According to r²SCAN+rVV10, an inhibitor layer of (diethylamino)trimethylsilane (bound by SiMe3(NEt2) + H* → SiC3H9* + C4H11N) on amorphous SiO$_2$ with 4.1 OH/nm² (1.45 nm² cell) (remark: this method missed its lab check on layers' densities and losses; one patch of a glass that a learned potential made; the slab has a lower form) has a reaction energy per molecule for raising the grafting density from 0 to 0.7 nm⁻² of -1.11 eV, a reaction energy per molecule for raising the grafting density from 0.7 to 1.4 nm⁻² of -1.09 eV, a reaction energy per molecule for raising the grafting density from 1.4 to 2.1 nm⁻² of -0.86 eV, a reaction energy per molecule for raising the grafting density from 2.1 to 2.8 nm⁻² of -0.71 eV and a reaction energy per molecule for raising the grafting density from 2.8 to 3.4 nm⁻² of -0.49 eV.
According to r²SCAN, a Zn atom (neighbours O at 1.88, 1.91, 2.04 and 2.12 Å; nearest metal Zn at 2.80 Å; 2.62 Å from the defect) at an O vacancy (charge +1; the missing O was bonded to 1 Ga and 2 Zn; nearest metals Ga at 1.6 Å, Zn at 1.7 Å, Zn at 2.6 Å, Ga at 3.0 Å and Zn at 3.7 Å) in amorphous InGaZnO_x (In/Ga/Zn molar ratio 1/3/6) (remark: not checked against measurements; a learned potential made the glass; the isotropic part lacks core polarization; this form is never the stable one in HSE06) has an isotropic ⁶⁷Zn hyperfine coupling constant of -6.1 MHz, a zinc-67 principal hyperfine parameter A of smallest magnitude of -5.9 MHz, a ⁶⁷Zn hyperfine tensor eigenvalue of second-largest magnitude of -6.0 MHz and a zinc-67 principal hyperfine parameter A of largest magnitude of -6.3 MHz.
At the RPBE//rev-vdW-DF2 level, splitting of chemisorbed SiH$_2$F$_2$ into adsorbed SiHF$_2$ and a hydrogen adatom on Si-terminated C54-type TiSi$_2$(111) (remark: the path may rise further; only an estimate, as no saddle converged) shows an apparent activation barrier, referenced to the gas-phase reactant of 0.22 eV.
At the r²SCAN+rVV10 level, O$_3$ on unpassivated NiAl(110) (coverage 1.08 per nm², intact) (remark: this method missed its lab check; a lower site may have been missed; at best metastable, as a reacted form is lower in r2SCAN+rVV10) shows a binding energy to the surface (negative if bound) of -4.24 eV.
According to scalar-relativistic CCSD(T), the isolated neutral Li–Ti diatomic system (lowest electronic state found, head-on collision, by centre-of-mass energy) (remark: not checked against measurements) has a closest-approach distance at 1 eV of 1.849 Å, a closest-approach distance at 3 eV of 1.512 Å, a closest-approach distance at 10 eV of 1.154 Å, a closest-approach distance at 30 eV of 0.901 Å, a closest-approach distance at 100 eV of 0.629 Å and a closest-approach distance at 300 eV of 0.4183 Å.
At the transition-state theory on r²SCAN+rVV10 level, tetrakis(dimethylamido)hafnium adsorbed on a full inhibitor layer of butanethiol (bound by BuSH + OH* → C4H9S* + H2O; 3.3 per nm²) on amorphous HfO$_2$ with 6.7 OH/nm² (1.19 nm² cell, gas at 10 Pa) (remark: not checked against measurements; one patch of a glass that a learned potential made; with estimated vibrations) shows a common logarithm of the fraction of sites occupied by the intact molecule at equilibrium at 250 °C, disregarding reactions of -7.9.
According to optB88-vdW//rev-vdW-DF2, Ti(N(CH3)2)3Cp adsorbed on N/Ti-terminated TiN(100) (remark: the same calculation in rev-vdW-DF2 missed its lab check) has a ΔE$_f$ (reference: Ti(N(CH$_3$)$_2$)3Cp gas) of -1.14 eV and a formation energy w.r.t. Ti(s) + CH$_4$(g) + NH$_3$(g) + H$_2$(g) of 7.91 eV.
According to DD-RSH-CAM, the Ru$_{Al}$ defect in α-AlF$_3$ (R$\bar{3}$c) has a d$_{min}$(Ru–F), q = +2 of 1.81 Å, a Ru off-site displacement, q = +2 of 0.00 Å, a d$_{min}$(Ru–F), q = +1 of 1.83 Å, a Ru off-site displacement, q = +1 of 0.01 Å, a d$_{min}$(Ru–F), q = 0 of 1.94 Å and a Ru off-site displacement, q = 0 of 0.00 Å.
According to BEEF-vdW on rescaled rev-vdW-DF2 geometries, substitutional Mo at the Si site 1.9 Å below the Co/Si-terminated CoSi$_2$(110) surface (remark: the same calculation in rev-vdW-DF2 missed its lab check on pure metals) has an E$_{sub}$ (Mo replacing Si, solid Mo and Si as references) of 0.64 eV and a ΔE$_{seg}$ (this site minus the equivalent site at 3.8 Å depth) of -0.14 eV.
At the r²SCAN with HSE06 band edges level, the C$_{i}$ defect in anatase TiO$_2$ (with the pure elements as reservoirs) (remark: a lower state may be missing; not checked against measurements) shows a defect formation energy E^f for a mid-gap Fermi level of -1.67 eV and a preferred defect charge q with the electron chemical potential at mid-gap of 4 e.
According to vdW-DF2, SiMe3(OEt) adsorbed on bare Mo(110) (coverage 0.89 per nm², intact) (remark: the same calculation in r2SCAN+rVV10 missed its lab check) has a binding energy to the surface (negative if bound) of -0.59 eV.
According to LAK on r²SCAN geometries, an O atom (bonded to 1 In and 2 Ga; 2.87 Å from the defect) at an O vacancy (charge +2; the missing O was bonded to 2 In and 1 Ga; nearest metals Ga at 2.0 Å, Ga at 2.4 Å, In at 2.4 Å, In at 3.0 Å and Ga at 3.0 Å) in amorphous In-Ga-Zn oxide (In:Ga:Zn = 1:3:2) (remark: such values missed their lab check; a learned potential made the glass; includes a lasting rearrangement of the glass) has a ¹⁷O quadrupole coupling constant (C_Q) of 4.54 MHz.
At the scalar-relativistic LDA level, the isolated neutral C–Zn diatomic system (lowest electronic state found, head-on collision, by centre-of-mass energy) (remark: not checked against measurements) shows a closest-approach distance at 1 eV of 1.425 Å, a closest-approach distance at 3 eV of 1.340 Å, a closest-approach distance at 10 eV of 1.175 Å, a closest-approach distance at 30 eV of 0.967 Å, a closest-approach distance at 100 eV of 0.722 Å and a closest-approach distance at 300 eV of 0.534 Å.
According to r²SCAN-D4//ωB97X-D3(BJ), gaseous WF5(OtBu) (name: (tert-butoxo)pentafluorotungsten) (remark: not checked against measurements) has an IE_v of 11.19 eV, a vertical electron affinity of 1.31 eV, an adiabatic electron affinity (AEA) of 1.92 eV and a vertical electron detachment energy of the anion of 2.43 eV.
According to r²SCAN+rVV10, one Ne atom in amorphous HfSiO4 (at one cell's bottleneck, in a ring of 3 Hf, 2 Si and 5 O atoms, centred 2.01 Å from the nearest atom of the undisturbed glass, closest contact Ne to O 2.39 Å, at the transition state) (remark: a learned potential made the glass) has a Bader charge on Ne of -0.05 e, a maximum displacement magnitude among the glass matrix atoms of 0.39 Å and a distortion energy of the glass matrix of 0.30 eV.
According to HSE06 on r²SCAN geometries, a Zn atom (neighbours O at 1.91, 1.99, 1.99 and 2.03 Å; nearest metal Zn at 2.78 Å; 2.46 Å from the defect) at interstitial H (charge +1; as a hydroxyl; nearest metals Zn at 2.5 Å, Zn at 2.5 Å, Zn at 2.5 Å, Zn at 2.9 Å and Ga at 2.9 Å) in amorphous oxide of Ga and Zn in the atomic ratio 1:2 (remark: such values missed their lab check; a learned potential made the glass) has a zinc-67 quadrupolar coupling C_Q of -20.5 MHz and a quadrupolar asymmetry parameter η$_Q$ of 0.47.